First-principles data

amorphous InGaZnO4 with a low mass density of 4.75 g cm⁻³, In atom (neighbours O at 2.05, 2.07, 2.10, 2.13 and 2.22 Å; nearest metal Zn at 3.10 Å), pristine structure from quench run 4
functional: HSE06 ΔSCF on r2SCAN geometries
remark: not checked against measurements; a learned potential made the glass
In 3d BE shift vs. mean In BE of the defect-free film: -0.23 eV